Computed values

Crystal; Case; Theory; Remark; ¹⁴N quadrupole coupling constant e²qQ/h [MHz]; net unpaired spin inside the atomic Voronoi polyhedron [electrons]
2H-aluminum nitride; Ge_Al-Ge_Al, charge -1, spin 1/2, about Cs symmetry, nucleus: N with 3 Al at 1.87 to 1.91 Å and 1 Ge at 2.01 Å, 2.01 Å from the atom with the most spin, mean of 2 alike; r2SCAN on HSE06 geometries; this charge is never the stable one; 1.40; 0.115